amorphous phase of In-Ga-Zn-O with 3:1:1 cation stoichiometry, O atom (bonded to 3 In; to 4 In without the defect; 3.96 Å from the defect) at interstitial H (charge -1; as a hydroxyl; nearest metals Ga at 2.3 Å, In at 2.5 Å, In at 2.5 Å, In at 2.8 Å and Ga at 2.9 Å)
functional: r2SCAN meta-GGA
remark: such values missed their lab check; a learned potential made the glass; it may ionize in a larger cell; metals trap two of the electrons, and in HSE06 such forms are almost never as stable as charge +1; includes a lasting rearrangement of the glass
C_Q(¹⁷O): 3.83 MHz
η (EFG): 0.75

amorphous In-Zn oxide (In:Zn = 1:3), O atom (bonded to 4 Zn; 3.01 Å from the defect) at interstitial H (charge +1; as a hydroxyl; nearest metals Zn at 2.5 Å, Zn at 2.5 Å, Zn at 2.6 Å, Zn at 2.6 Å and Zn at 2.6 Å)
functional: HSE06 on r2SCAN geometries
remark: such values missed their lab check; a learned potential made the glass; includes a lasting rearrangement of the glass
C_Q(¹⁷O): -3.33 MHz

amorphous In-Ga-Zn oxide (In:Ga:Zn = 1:1:4), O atom (bonded to 2 In and 1 Zn at 1.89 to 2.05 Å), defect-free, quenched sample 1
functional: HSE06 on r2SCAN geometries
remark: such values missed their lab check; a learned potential made the glass
C_Q(¹⁷O): 5.11 MHz

amorphous phase of In-Ga-Zn-O with 2:1:1 cation stoichiometry, O atom (bonded to 1 In and 2 Ga; 3.08 Å from the defect) at an O vacancy holding one H (charge +1; as H on metal; the missing O was bonded to 2 In and 1 Ga; nearest metals In at 2.1 Å, In at 2.1 Å, Ga at 2.8 Å, Zn at 3.7 Å and Ga at 3.9 Å)
functional: r2SCAN meta-GGA
remark: such values missed their lab check; a learned potential made the glass; includes a lasting rearrangement of the glass
C_Q(¹⁷O): 5.24 MHz
η (EFG): 0.69

amorphous InGaZnO4 of low density (4.75 g/cm³), O atom (bonded to 3 In and 1 Zn at 2.05 to 2.61 Å), defect-free, quenched sample 8
functional: r2SCAN meta-GGA
remark: such values missed their lab check; a learned potential made the glass
C_Q(¹⁷O): -2.79 MHz
η (EFG): 0.80

amorphous gallium zinc oxide with an atomic Ga:Zn ratio of 2:1, O atom (neighbours Ga at 1.84 Å (which has 4 O), Ga at 1.84 Å (4 O), Zn at 2.05 Å (4 O); 2.13 Å from the defect) at an O vacancy (charge +2; the missing O was bonded to 1 Ga and 2 Zn; nearest metals Ga at 1.9 Å, Zn at 2.9 Å, Ga at 2.9 Å, Zn at 3.0 Å and Zn at 3.1 Å)
functional: LAK on r2SCAN geometries
remark: such values missed their lab check; a learned potential made the glass
C_Q(¹⁷O): 4.11 MHz
η (EFG): 0.80

amorphous In-Ga oxide (In:Ga = 1:1), O atom (bonded to 2 In and 1 Ga at 1.84 to 2.18 Å) (the higher in coupling of 2 such), defect-free, quenched sample 3
functional: r2SCAN with semicore states
remark: such values missed their lab check; a learned potential made the glass; the sign means little, as η is near 1
C_Q(¹⁷O): 4.67 MHz

amorphous indium zinc oxide with an atomic In:Zn ratio of 1:1, O atom (bonded to 1 In and 3 Zn; 3.22 Å from the defect) at an O vacancy (charge 0; the missing O was bonded to 1 In and 3 Zn; nearest metals Zn at 1.5 Å, Zn at 1.7 Å, Zn at 1.7 Å, Zn at 2.7 Å and In at 3.0 Å)
functional: LAK on r2SCAN geometries
remark: such values missed their lab check; a learned potential made the glass; it may ionize in a larger cell; includes a lasting rearrangement of the glass
C_Q(¹⁷O): -1.51 MHz

amorphous indium gallium oxide with an atomic In:Ga ratio of 1:2, O atom (bonded to 3 Ga at 1.88 to 1.92 Å), defect-free quenched configuration #2
functional: r2SCAN with semicore states
remark: such values missed their lab check; a learned potential made the glass
C_Q(¹⁷O): 6.13 MHz

amorphous phase of In-Ga-Zn-O with 4:1:1 cation stoichiometry, O atom (bonded to 3 In and 1 Zn at 2.14 to 2.19 Å) (the lower in coupling of 2 such), defect-free quenched configuration #2
functional: HSE06 on r2SCAN geometries
remark: such values missed their lab check; a learned potential made the glass
C_Q(¹⁷O): 3.62 MHz

amorphous In-Ga-Zn oxide (In:Ga:Zn = 3:1:2), O atom (bonded to 3 In and 1 Zn; 3.67 Å from the defect) at an O vacancy holding one H (charge -1; as H on metal; the missing O was bonded to 3 In and 1 Zn; nearest metals In at 1.7 Å, In at 2.1 Å, In at 2.5 Å, In at 2.7 Å and Zn at 3.7 Å)
functional: HSE06 on r2SCAN geometries
remark: such values missed their lab check; a learned potential made the glass; it may ionize in a larger cell; metals trap two of the electrons, and in HSE06 such forms are almost never as stable as charge +1
C_Q(¹⁷O): -2.81 MHz

amorphous phase of In-Ga-Zn-O with 10:1:1 cation stoichiometry, O atom (bonded to 2 In and 1 Ga; 3.20 Å from the defect) at an O vacancy holding one H (charge -1; as H on metal; the missing O was bonded to 4 In; nearest metals In at 1.7 Å, In at 1.9 Å, In at 2.2 Å, In at 3.1 Å and In at 3.7 Å)
functional: HSE06 on r2SCAN geometries
remark: such values missed their lab check; a learned potential made the glass; it may ionize in a larger cell; metals trap two of the electrons, and in HSE06 such forms are almost never as stable as charge +1
C_Q(¹⁷O): 3.53 MHz